NaCrF4 (P21/c) / r2SCAN+U / total magnetic moment per atom: 0.00 Bohr magnetons per atom
ReO(CN) (P3m1) / DFT (r2SCAN) / average volume per atom: 12.9 A^3/atom